CrFePt2 in No. 119 | r2SCAN meta-GGA | electrons per atom (filled shells, Cr 3d) 4.9 | band centre from the Fermi level (filled shells, Cr 3d) -2.30 eV | electrons per atom (filled shells, Fe 3d) 6.4 | band centre from the Fermi level (filled shells, Fe 3d) -3.80 eV | electrons per atom (filled shells, Pt 5d) 9.0 | band centre from the Fermi level (filled shells, Pt 5d) -3.81 eV
YZrZn in No. 63 | r2SCAN meta-GGA | field gradient Vzz (Zn) -0.88 ×10²¹ V/m² | field gradient's asymmetry (Zn) 0.43 | quadrupole coupling size (Zn) 2.59 MHz | highest NQR line (Zn) 0.751 MHz
Ni2PtZn in I4/mmm | r2SCAN meta-GGA | nearest neighbours (Ni–Pt) 2.59 Å | nearest neighbours (Ni–Zn) 2.59 Å
Ba2CrNpS6 in No. 12 | r2SCAN meta-GGA | volume 24.2 Å³ per atom
CdGaICl4 in No. 12 | r2SCAN+rVV10 | electrons per atom (filled shells, Cd 4d) 10 | band centre from the valence band top (filled shells, Cd 4d) -7.77 eV | electrons per atom (filled shells, Ga 4s) 0.9 | band centre from the valence band top (filled shells, Ga 4s) -8.39 eV | electrons per atom (filled shells, Ga 4p) 1.5 | electrons per atom (filled shells, I 5p) 5.5
Rb6AuI5 in No. 12 | r2SCAN+rVV10 | energy of formation -1.45 eV per atom
alpha-(O2)AuF6 | r2SCAN+rVV10 shifted to the HSE06 gap | calculated onset above band gap 0.06 eV | onset of direct absorption at 10 per μm 2.06 eV | direct absorption at 589 nm 13 per μm | efficiency of an ideal solar cell 0.5 μm thick by direct absorption 25.9 %
Sr4Cu2Al3 in No. 12 | r2SCAN meta-GGA | colour CIELAB (L*) 79 | colour CIELAB (a*) 2 | colour CIELAB (b*) 9 | colour CIELAB (C*) 9
Ba2Mg3In2 in No. 12 | r2SCAN meta-GGA | plasma frequency 3.31 eV | rms Fermi velocity 5.38 ×10⁵ m/s | resistivity times mean free path 25.8 ×10⁻¹⁶ Ω m² | lowest plasma frequency 2.28 eV | highest plasma frequency 3.78 eV | resistivity times mean free path along best axis 20.8 ×10⁻¹⁶ Ω m²
HgGaAlS4 in No. 82 | r2SCAN shifted to the HSE06 gap | refractive index at long wavelengths 2.36 | electronic permittivity 5.59 | refractive index at 589 nm 2.50 | birefringence at long wavelengths 0.039 | birefringence at 589 nm 0.049 | Abbe number 12
BaGaF5 in P21 | r2SCAN meta-GGA | bulk modulus 52 GPa
NdDy3S6 in No. 11 | r2SCAN meta-GGA | electron density of states mass 0.84 m_e | effective density of conduction states at 300 K 1.9e+19 per cm³ | distance to the next conduction band 0.60 eV | hole mass 0.74 m_e | hole density of states mass 0.99 m_e | effective density of valence states at 300 K 2.5e+19 per cm³
Nb3SeICl6 in No. 156 | HSE06 hybrid DFT | calculated least direct gap 1.63 eV | calculated band gap with spin-orbit coupling 1.63 eV | calculated least direct gap with spin-orbit coupling 1.63 eV
Ca4AsI5 in No. 12 | r2SCAN+rVV10 | calculated band gap 2.25 eV
Y2Pd3AgAl4 in P-4m2 | r2SCAN meta-GGA | resistivity times mean free path along worst axis 18.8 ×10⁻¹⁶ Ω m²
Cs2LiAmI6 in No. 225 | r2SCAN+rVV10 | band centre from the valence band top (filled shells, I 5p) -1.64 eV